crystal & space group & case & theory & vacuum work function [eV] \\
\hline
zirconium cobalt silicide (ZrCoSi) & Pnma, #62 & (101)-oriented surface & r²SCAN & 3.44 \\
Mn3FeCo4 intermetallic & P4/mmm, #123 & (102)-oriented surface & r²SCAN & 4.10 \\
calcium iridium boride (CaIr2B2) & Fddd, #70 & (110)-oriented surface & r²SCAN & 4.58 \\
calcium cobalt germanide (CaCo2Ge2) & I4/mmm, #139 & (103)-oriented surface & r²SCAN & 3.85 \\